Calculated properties

Calculations on the etch step (*O)Si(CH3)3 + HF(g) + NH3(g) → (*O)SiF(CH3)2 + CH4(g) + NH3(g) (HF replacing CH3, with NH3 as the proton's relay) on α-cristobalite SiO2(101) with 2.4 OSiMe3 and 2.4 OH per nm² (1.63 nm² cell) with r²SCAN+rVV10 (remark: not checked against measurements) yield a ΔEco-ads of the two molecules prior to reaction (negative means binding) of -1.56 eV, a reaction energy from the separated reactants to the separated products of -1.87 eV, a minimum ΔE_rxn over the sites sampled (separated reactants → separated products) of -2.02 eV and an E(adsorbed products) − E(separated reactants) of -2.52 eV.